Simulation summary

InS (indium monosulfide), sheet; DFT (LDA) (remark: without LO-TO splitting); ω_max(Γ) 300 1/cm
Heusler LuCu2In (Fm-3m); PET-OMAD-S (machine-learned potential) (remark: without LO-TO splitting); ω_max(Γ) 153 1/cm